{"formula": "LiScRh4Ga2", "sg": "R-3m", "case": "(0001) surface", "xc": "DFT (r2SCAN)", "vacuum work function [eV]": 3.30}
{"formula": "Rh2HfSn", "sg": "P63/mmc", "case": "(10-13) surface", "xc": "DFT (r2SCAN)", "vacuum work function [eV]": 4.31}
{"formula": "Zr3N(11-26) surface", "sg": "No. 167", "xc": "DFT (r2SCAN)", "vacuum work function [eV]": 3.15}
{"formula": "TaPt5Al", "sg": "P4/mmm", "case": "(001) surface", "xc": "DFT (r2SCAN)", "vacuum work function [eV]": 4.69}